DFT results

transition-state theory on HSE06-D3(BJ)//r²SCAN+rVV10 predicts that the reaction HfCl4 → HfCl3* + Cl* at a full inhibitor layer of aniline (bound by aniline → aniline*; 3.3 per nm²) on a-HfO₂ with 6.7 F/nm² (1.19 nm² cell, gas at 10 Pa) (remark: not checked against measurements; a surface atom is drawn up, over an unknown barrier; from a constrained structure, not a true saddle; one patch of a glass that a learned potential made; the product can fall back, so it assumes a further step that takes 1 s; the slab has a lower form; the true top may be higher; with estimated vibrations) has a log10(r_net / s⁻¹) per site at 150 °C, competing reactions neglected of -5.8, a log10(r_net / s⁻¹) per site at 250 °C, competing reactions neglected of -7.4 and a log10(r_net / s⁻¹) per site at 350 °C, competing reactions neglected of -8.4.
optB88-vdW//r²SCAN+rVV10 gives the reaction [C6H6N]* + Si2Cl6 → Cl* + [C6H6N]Si(SiCl3)Cl2 at a full inhibitor layer of aniline (bound by aniline → C6H6N* + ½ H2; 4.5 per nm²) on bare TiN(100) (1.78 nm² cell) (remark: not checked against measurements; other bonds change too) a reaction energy from the separated reactants to the separated products of 0.36 eV.
rev-vdW-DF2//r²SCAN+rVV10 predicts that the reaction Mo(MeCp)(CO)2(NO) → O* + C8H7MoNO2* (Mo(MeCp)(CO)2(NO) = dicarbonyl(methylcyclopentadienyl)(nitrosyl)molybdenum) at a full inhibitor layer of aniline (bound by aniline → C6H6N* + ½ H2; 2.7 per nm²), less one molecule per cell, on clean W(110) surface (1.48 nm² cell) (remark: not checked against measurements) has a ΔE_r for forming the adsorbed products from the non-interacting reactants of -6.78 eV.
rev-vdW-DF2//r²SCAN+rVV10 predicts that bis(ethylcyclopentadienyl)ruthenium adsorbed on a full inhibitor layer of benzoic acid (bound by PhCOOH → C7H5O2* + ½ H2; 1.9 per nm²), less one molecule per cell, on clean Ru(0001) surface (1.57 nm² cell) (remark: not checked against measurements; the inhibitors move aside, over an unknown barrier) has a molecular adsorption energy (negative if bound) of -2.13 eV.
transition-state theory on optB88-vdW//r²SCAN+rVV10 gives the reaction C2H5S* → C2H5* + S* at a full inhibitor layer of diethyl disulfide (bound by Et2S2 → 2 C2H5S*; 2.6 per nm²) on clean Mo(110) surface (1.54 nm² cell) (remark: r2SCAN+rVV10 missed its lab check on layers' densities and losses; the products may lie far above their lowest places; with estimated vibrations) a log10 of the backward rate constant (s⁻¹) at 250 °C of 2.8.
transition-state theory on rev-vdW-DF2//r²SCAN+rVV10 gives HfCl4 adsorbed on a full inhibitor layer of benzoic acid (bound by PhCOOH + OH* → C7H5O2* + H2O; 3.4 per nm²) on amorphous SiO2 with 4.1 OH per nm² (1.45 nm² cell, gas at 10 Pa) (remark: not checked against measurements; one patch of a glass that a learned potential made; the slab has a lower form; with estimated vibrations) a log10 of the equilibrium site occupancy (fraction of sites) by the intact molecule at 250 °C, neglecting reactions of -6.4.
transition-state theory on r²SCAN+rVV10 gives the reaction C2H5S* → C2H5* + S* at a full inhibitor layer of ethanethiol (bound by EtSH → C2H5S* + ½ H2; 6.1 per nm²) on clean Cu(111) surface (1.48 nm² cell) (remark: this method missed its lab check on layers' densities and losses; a higher saddle may lie on the way; a lower path may exist; a surface atom is also pulled from its site; the product can fall back, so it assumes a further step that takes 1 s; the products may lie far above their lowest places; with estimated vibrations) a log10(r_net / s⁻¹) per site at 150 °C, competing reactions neglected of -7.5, a log10(r_net / s⁻¹) per site at 250 °C, competing reactions neglected of -6.1, a log10(r_net / s⁻¹) per site at 350 °C, competing reactions neglected of -5.2 and a log10(r_net / s⁻¹) per site at 450 °C, competing reactions neglected of -4.5.